Task: estimate the r²SCAN result for Rb2SrZn3F12 (space group R-3m, #166).
Answer: mean net atomic charge of Rb from Bader analysis 0.93 e, mean net atomic charge of Sr from Bader analysis 1.75 e, mean net atomic charge of Zn from Bader analysis 1.68 e and mean net atomic charge of F from Bader analysis -0.72 e

Task: estimate the r2SCAN+U result for Ca2FeNbO6 (space group P2_1/c, #14).
Answer: shortest Nb–O distance 1.98 Å, shortest Fe–O distance 2.02 Å and shortest Ca–O distance 2.33 Å

Q: What does r2SCAN+rVV10 give for Ag(C6H4N2)2(NO3) (space group C2, #5)?
A: The average QTAIM atomic volume of Ag is 20.1 Å^3, the average QTAIM atomic volume of C is 10.0 Å^3, the average QTAIM atomic volume of O is 14.5 Å^3, the average QTAIM atomic volume of N is 15.1 Å^3 and the average QTAIM atomic volume of H is 5.6 Å^3.

Task: estimate the r²SCAN result for Nb2Co6B (space group Fm-3m).
Answer: plasma frequency ω_p 2.41 eV, rms electron group velocity at E_F 2.32 ×10⁵ m/s and λ × ρ_0 21.1 ×10⁻¹⁶ Ω m²

Task: estimate the r²SCAN result for GdSb5O12 (space group R-3m, #166).
Answer: effective mass of electrons in the (001) plane 18 mₑ and c-axis electron effective mass 11 mₑ

Q: What does r²SCAN give for LaAu5Si2 (space group Immm, #71)?
A: The average QTAIM atomic volume of La is 22.0 Å^3, the average QTAIM atomic volume of Au is 21.5 Å^3 and the average QTAIM atomic volume of Si is 12.8 Å^3.

Q: What does r²SCAN give for Y2Cu3Zn4Al (space group P-4m2, #115)?
A: The V/N is 17.0 Å³/atom.

Q: What does r2SCAN+rVV10 give for La5BiS4 (space group C2/m, #12)?
A: The ε″ (interband, 3 eV) is 4.8 and the ε″ (interband, 5 eV) is 5.5.

Task: estimate the r²SCAN result for Cu2GaAlS4 (space group I-42m, #121).
Answer: band gap pressure coefficient 57.3 meV/GPa, calculated change in band gap per unit volumetric strain -5.06 eV, calculated change in the smallest direct energy gap per unit volumetric strain -5.06 eV and modulus of hydrostatic compression 88.3 GPa

Task: estimate the r2SCAN+rVV10 result for NaIn2NpBr6 (space group R3, #146).
Answer: absolute local spin moment on Np including SOC 3.61 μB and net spin magnetic moment including spin–orbit interaction 3.88 μB per formula unit

Task: estimate the r2SCAN+rVV10 result for Ta2PdS5 (space group Cmcm, #63).
Answer: reflectance at a wavelength of 450 nm 36 %, reflectance at a wavelength of 550 nm 31 %, reflectance at a wavelength of 633 nm 33 % and reflectance at a wavelength of 650 nm 33 %

Task: estimate the r2SCAN+U result for BiMn7O12 (space group Cm).
Answer: ρλ product along the least favorable axis 74.4 ×10⁻¹⁶ Ω m² and charge-current spin polarization P_j 100 %

Q: What does r²SCAN give for Sc3InO2 (space group Pmmn, #59)?
A: The color coordinate L* is 76, the CIELAB a* is -3, the b* value is -1 and the chroma (C*_ab) is 3.

Q: What does r²SCAN give for Mg5AgIn4 (space group P4/mmm, #123)?
A: The color coordinate L* is 93, the CIELAB a* is 2, the b* value is 3 and the chroma (C*_ab) is 3.

Q: What does r²SCAN give for SrNbVO6 (space group P3)?
A: The electron effective mass m_n* (density of states) is 22 mₑ, the effective density of states at the conduction band edge at 300 K is 2.7e+21 cm⁻³, the energy offset of the second conduction band from the first is 0.02 eV, the effective mass of holes is 4.3 mₑ, the effective hole mass for density of states calculations is 13 mₑ and the VB effective density of states at 300 K is 1.2e+21 cm⁻³.

Q: What does r²SCAN give for V4MoSn (space group Cmmm, #65)?
A: The average QTAIM atomic volume of V is 12.4 Å^3, the average QTAIM atomic volume of Mo is 19.4 Å^3 and the average QTAIM atomic volume of Sn is 20.6 Å^3.

Task: estimate the r2SCAN+U+rVV10 shifted to the HSE06 gap result for CsCrSnCl6 (space group P312).
Answer: ordinary index n_o at 589 nm (E ⊥ c) 1.89 and n_c(589 nm) 1.81

Q: What does r²SCAN give for K2Ge4O7 (space group P-3m1, #164)?
A: The in-plane (ab) hole effective mass is 5.0 mₑ and the effective hole mass along the crystallographic c axis is 1.3 mₑ.

Task: estimate the r²SCAN result for RbCN3O6 (space group P2_1/c, #14).
Answer: energy offset between the first and second valence bands 0.00 eV

Task: estimate the r²SCAN result for Ti2InC (space group P63/mmc).
Answer: G-modulus 106 GPa, elastic modulus 253 GPa, Poisson's ratio 0.19, theoretical density 6.15 g/cm3, modulus of hydrostatic compression 138 GPa and universal anisotropic index 0.07
Measurements on it find a density of 6.2 g/cm³ (theoretical density from lattice parameters) and a bulk modulus of 148 GPa (MAX phase).

Task: estimate the r²SCAN result for Hf2ZrTiN (space group P4/mmm, #123).
Answer: Re(ε) at 633 nm -1.2 and dielectric loss factor ε″ at 633 nm wavelength 16

Q: What does r²SCAN give for Y6Pd5Au (space group Immm, #71)?
A: The V/N is 21.7 Å³/atom.

Q: What does r2SCAN+rVV10 give for Na2LaNdSe4 (space group P2/m, #10)?
A: The V/N is 27.4 Å³/atom.

Task: estimate the r2SCAN+rVV10 shifted to the HSE06 gap result for CsKLiCl3 (space group Cmcm, #63).
Answer: RI at 589 nm (along a) 1.59, RI at 589 nm (along b) 1.59 and n_c(589 nm) 1.58